Computed values

Compound & Symmetry & Functional & Result & observed \\
\hline
Hf8Ti3Ta5Al12 & Cmm2 & r2SCAN meta-GGA & r²SCAN fraction of the positive part of CTE(300 K) compensated by modes with γ_i < 0 0.00 %; r2SCAN full-QHA average linear CTE at room temperature 7.6 ppm/°C & - \\
GdNbO4 (gadolinium niobate) & C2/c & r2SCAN meta-GGA & r²SCAN fraction of the positive part of CTE(300 K) compensated by modes with γ_i < 0 0.00 %; min. directional CLTE (r2SCAN, 300 K) -20.8 ppm/°C; r2SCAN linear thermal expansion coefficient (LTEC) along the direction of maximum expansion at room temperature 40.8 ppm/°C; r2SCAN thermal expansion anisotropy α_max − α_min over the three axes at room temperature 61.6 ppm/°C; r2SCAN linear CTE along the least expanding axis at room temperature -20.8 ppm/°C & - \\
Mg4CdS5 & P3m1 & r2SCAN meta-GGA & r²SCAN fraction of the positive part of CTE(300 K) compensated by modes with γ_i < 0 37 %; r2SCAN full-QHA average linear CTE at room temperature 5.1 ppm/°C; absolute deviation of the average CLTE at room temperature from 17 × 10⁻⁶/K, calculated with r²SCAN 12.0 ppm/°C & - \\
ZnCo2O4 (zinc cobaltite) & P2/m & r2SCAN meta-GGA & r²SCAN fraction of the positive part of CTE(300 K) compensated by modes with γ_i < 0 0.00 %; r2SCAN full-QHA average linear CTE at room temperature 11.9 ppm/°C & - \\
HoBO3 & R-3c & r2SCAN meta-GGA & r²SCAN fraction of the positive part of CTE(300 K) compensated by modes with γ_i < 0 35 %; r2SCAN full-QHA average linear CTE at room temperature 2.7 ppm/°C & - \\
Pt2HfO6 & Pnnm & r2SCAN meta-GGA & r²SCAN fraction of the positive part of CTE(300 K) compensated by modes with γ_i < 0 22 % & - \\
BaMg2Si2O7 & Cmcm & r2SCAN meta-GGA & r²SCAN fraction of the positive part of CTE(300 K) compensated by modes with γ_i < 0 108 %; min. directional CLTE (r2SCAN, 300 K) -30.4 ppm/°C; r2SCAN linear thermal expansion coefficient (LTEC) along the direction of maximum expansion at room temperature 23.2 ppm/°C; r2SCAN thermal expansion anisotropy α_max − α_min over the three axes at room temperature 53.5 ppm/°C; r2SCAN linear CTE along the least expanding axis at room temperature -30.4 ppm/°C & - \\
FeAlN2 & P-4m2 & r2SCAN meta-GGA & r²SCAN fraction of the positive part of CTE(300 K) compensated by modes with γ_i < 0 25 % & - \\
CdAl2S4 (cadmium thioaluminate) & Pc & r2SCAN meta-GGA & r²SCAN fraction of the positive part of CTE(300 K) compensated by modes with γ_i < 0 0.00 %; r2SCAN full-QHA average linear CTE at room temperature 7.8 ppm/°C & - \\
RhBO3 & P6_3/m & r2SCAN meta-GGA & r²SCAN fraction of the positive part of CTE(300 K) compensated by modes with γ_i < 0 9 % & - \\
spinel MgGa2O4 & Fd-3m & r2SCAN meta-GGA & r²SCAN fraction of the positive part of CTE(300 K) compensated by modes with γ_i < 0 0.00 %; r2SCAN full-QHA average linear CTE at room temperature 6.8 ppm/°C & linear thermal expansion coefficient 6 10⁻⁶/K (spinel, single crystal, 298 K, dilatometry) \\
Na7Sr8Mg9 & R-3m & r2SCAN meta-GGA & r²SCAN fraction of the positive part of CTE(300 K) compensated by modes with γ_i < 0 0.00 %; r2SCAN full-QHA average linear CTE at room temperature 30.6 ppm/°C; adiabatic temperature rise per unit pressure at room temperature from r2SCAN 21.3 K/GPa & - \\
Li4ZnGa2 & Cmcm & r2SCAN meta-GGA & r²SCAN fraction of the positive part of CTE(300 K) compensated by modes with γ_i < 0 0.00 %; r2SCAN full-QHA average linear CTE at room temperature 34.2 ppm/°C; Eα² at room temperature (Young's modulus E, mean linear CTE α from r2SCAN) 69.9 J/(m³ K²) & - \\
B21O24N5 & P312 & r2SCAN meta-GGA & r²SCAN fraction of the positive part of CTE(300 K) compensated by modes with γ_i < 0 317 %; r2SCAN full-QHA average linear CTE at room temperature -5.1 ppm/°C & - \\
NaLi2P & Fm-3m & r2SCAN+rVV10 & r²SCAN fraction of the positive part of CTE(300 K) compensated by modes with γ_i < 0 0.00 %; Young's modulus × (r2SCAN+vdW average linear CTE at room temperature)² 78.5 J/(m³ K²) & - \\
La2WO6 & Pmn21 & r2SCAN meta-GGA & r²SCAN fraction of the positive part of CTE(300 K) compensated by modes with γ_i < 0 2 %; r2SCAN full-QHA average linear CTE at room temperature 7.5 ppm/°C & - \\
NiZn2 & Cmmm & r2SCAN meta-GGA & r²SCAN fraction of the positive part of CTE(300 K) compensated by modes with γ_i < 0 0.00 %; r2SCAN full-QHA average linear CTE at room temperature 18.2 ppm/°C & - \\
Cu3Mg2SbO6 & R-3c & r2SCAN meta-GGA & r²SCAN fraction of the positive part of CTE(300 K) compensated by modes with γ_i < 0 0.00 %; r2SCAN full-QHA average linear CTE at room temperature 7.1 ppm/°C & - \\
Mg6ZnBe5Si6O24 & P1 & r2SCAN meta-GGA & r²SCAN fraction of the positive part of CTE(300 K) compensated by modes with γ_i < 0 35 %; thermoelastic relaxation strength Δ_TE (r²SCAN, T = 300 K) 0.75 parts per thousand & - \\
LaPd3Se4 & Pm-3n & r2SCAN meta-GGA & r²SCAN fraction of the positive part of CTE(300 K) compensated by modes with γ_i < 0 7 %; r2SCAN full-QHA average linear CTE at room temperature 8.8 ppm/°C & - \\
SmNbO4 & C2/c & r2SCAN meta-GGA & r²SCAN fraction of the positive part of CTE(300 K) compensated by modes with γ_i < 0 0.00 %; min. directional CLTE (r2SCAN, 300 K) -27.9 ppm/°C; r2SCAN linear thermal expansion coefficient (LTEC) along the direction of maximum expansion at room temperature 49.2 ppm/°C; r2SCAN thermal expansion anisotropy α_max − α_min over the three axes at room temperature 77.2 ppm/°C; r2SCAN linear CTE along the least expanding axis at room temperature -27.9 ppm/°C & - \\
fluorite-type cobalt disilicide & Fm-3m & r2SCAN meta-GGA & r²SCAN fraction of the positive part of CTE(300 K) compensated by modes with γ_i < 0 0.00 %; r2SCAN full-QHA average linear CTE at room temperature 8.5 ppm/°C; r2SCAN estimate of the isochoric thermal pressure slope dP_th/dT at high T 5.51 MPa/K & linear thermal expansion coefficient 10 10⁻⁶/K \\
filled skutterudite EuFe4P12 & - & r2SCAN meta-GGA & r²SCAN fraction of the positive part of CTE(300 K) compensated by modes with γ_i < 0 0.00 %; r2SCAN full-QHA average linear CTE at room temperature 7.6 ppm/°C & - \\
CaPtO3 & R-3 & r2SCAN meta-GGA & r²SCAN fraction of the positive part of CTE(300 K) compensated by modes with γ_i < 0 4 %; r2SCAN full-QHA average linear CTE at room temperature 5.5 ppm/°C & - \\
Os11IrSi12 & P1 & r2SCAN meta-GGA & r²SCAN fraction of the positive part of CTE(300 K) compensated by modes with γ_i < 0 1 %; r2SCAN full-QHA average linear CTE at room temperature 3.8 ppm/°C & - \\
Y2WO6 (yttrium oxytungstate) & P2/c & r2SCAN meta-GGA & r²SCAN fraction of the positive part of CTE(300 K) compensated by modes with γ_i < 0 0.00 %; r2SCAN full-QHA average linear CTE at room temperature 7.6 ppm/°C & - \\
BeB2O4 & P-1 & r2SCAN meta-GGA & r²SCAN fraction of the positive part of CTE(300 K) compensated by modes with γ_i < 0 4 %; r2SCAN full-QHA average linear CTE at room temperature 3.0 ppm/°C & - \\
PaC2 (protactinium dicarbide) & I4/mmm & r2SCAN meta-GGA & r²SCAN fraction of the positive part of CTE(300 K) compensated by modes with γ_i < 0 0.00 %; r2SCAN full-QHA average linear CTE at room temperature 7.8 ppm/°C; mean (∂P/∂T)_V (300–1000 K, r2SCAN) 4.57 MPa/K & - \\
Li3Ag2F4 & P-3m1 & r2SCAN meta-GGA & r²SCAN fraction of the positive part of CTE(300 K) compensated by modes with γ_i < 0 0.00 %; r2SCAN full-QHA average linear CTE at room temperature 38.9 ppm/°C; Eα² at room temperature (Young's modulus E, mean linear CTE α from r2SCAN) 88.7 J/(m³ K²) & - \\
La3Tm & Pm-3m & r2SCAN meta-GGA & r²SCAN fraction of the positive part of CTE(300 K) compensated by modes with γ_i < 0 8 %; r2SCAN full-QHA average linear CTE at room temperature 7.4 ppm/°C & - \\
YCoC & Pmmm & r2SCAN meta-GGA & r²SCAN fraction of the positive part of CTE(300 K) compensated by modes with γ_i < 0 6 %; r2SCAN full-QHA average linear CTE at room temperature 6.0 ppm/°C & - \\
Ca2Fe2N3 & C2/m & r2SCAN meta-GGA & r²SCAN fraction of the positive part of CTE(300 K) compensated by modes with γ_i < 0 0.00 %; r2SCAN full-QHA average linear CTE at room temperature 10.6 ppm/°C & - \\